First-principles data

Task: estimate the PBE result for InAsN2 (P-4m2, tetragonal).
Answer: mass density 5.969 g/cc, average nearest-neighbor distance ⟨dNN⟩ 2.126 angstrom, lattice parameter a 3.712 angstrom, unit cell dimension c 4.396 angstrom and ⟨d⟩ from the As site to its 4 NNs 2.091 angstrom